Si2 Sn1 in No. 8 / PET-OMat-S (machine-learned potential) / formation energy 0.1 eV/atom
Ba3 Hf1 O9 Ti2 in No. 99, -2.4% biaxial strain in the (001) plane / SevenNet-l3i5+D3(BJ) (machine-learned potential) (remark: doubtful) / energy relative to the unstrained cell 14.47 meV/atom / mean in-plane stress, positive in tension -6.715 GPa
Zn2HfSnN4 in Pc, -0.75% uniaxial strain along [010] / DFT-PBE / lattice constant a 5.503 Å / lattice constant b 6.739 Å / lattice constant c 5.949 Å / density 7.285 g/cm³ / mean distance to the nearest neighbour 2.066 Å / shortest distance from N to its first shell of neighbours 2.055 Å
ZrGeO4 in P-4m2 / hybrid DFT (HSE06) / calculated band gap 2.4 eV
sodium lanthanum titanate in No. 121 / DFT-PBE (remark: doubtful) / hole mass (harmonic mean over directions) 1.984 m_e
Fe5 Pd4 Pt1 in No. 123 / PET-OMat-S (machine-learned potential) / lowest optical phonon at the zone centre (negative if imaginary) 48.33 cm⁻¹
As1 Ga1 P1 Tl1 in No. 160 / WC (remark: doubtful) / density of states within about 0.2 eV of the Fermi level 0.068 states/eV per atom
ZrTiSi2 in P21/m, +1.6% biaxial strain in the (001) plane / MACE-MPA-0 (machine-learned potential) / volume 17 Å³/atom
In3 N8 V3 in No. 6, +1.2% biaxial strain in the (001) plane / DFT-PBE / volume 15 Å³/atom
magnetite (Fe3O4) in Fd-3m, +2% uniaxial strain along [001] / DFT (LDA) / magnetic moment 0.6 μB/atom [expt.: unstrained Fe3O4 (inverse spinel, Fd-3m): saturation moment per atom = 0.586 μB (low temperature)]
Nb2 Pd1 Te6, nanosheet, -0.75% biaxial strain in its plane / DFT-PBEsol / work function 4.6 eV
Al3 Ga1 Sr1 in No. 67 / DFT (r2SCAN) (remark: doubtful: it includes the strain energy of another functional's geometry) / energy relative to the I-4m2 order -3.378 meV/atom